Compound & Case & Functional & Remark & Barrier for the whole wall to move one step [mJ/m²] \\
\hline
the 180° domain wall on (100) in tetragonal BaTiO3 & with a and b clamped to SrTiO3 & HSE06 on r2SCAN+rVV10 geometries & not checked against measurements; may not be converged with the cell's length & 108.0 \\
w-BN with a 180° domain wall on (11$\bar{2}$0) & the armchair inversion boundary, at +4% biaxial strain across the polar axis & PBEsol & not checked against measurements; the path didn't fully converge & 889.0 \\
180° DW on (110) in tetragonal PbTiO$_{3}$ & at -2% biaxial strain across the polar axis & HSE06 on r2SCAN+rVV10 geometries & not checked against measurements; may not be converged with the cell's length & 374.5 \\